Compound & Symmetry & System & Method & Remark & Distance from the Bi atom to its nearest neighbour, O (charge -1) [Å] & Displacement of the Bi atom from the lattice site (charge -1) [Å] \\
\hline
alpha-TeO2 & P41212 & Bi on Te's site & DD-RSH-CAM & this charge state isn't settled & 2.08 & 0.22 \\